Formula & Symmetry & Case & Functional & Result \\
\hline
Sc2CdIn & Fm-3m & - & AM05 & density of states within about 0.2 eV of the Fermi energy 0.901 states/eV per atom; Fermi-surface average of v$_F$ 2.365 10⁵ m/s \\
tetragonal Cu8 Mn1 & I4/mmm, No. 139 & lattice parameters set to MnPt$_8$ values & HSE06 & density of states within about 0.2 eV of the Fermi energy 0.296 states/eV per atom; spin polarization near the Fermi level -5.13 %; largest atomic spin magnetic moment 4.622 μ_B \\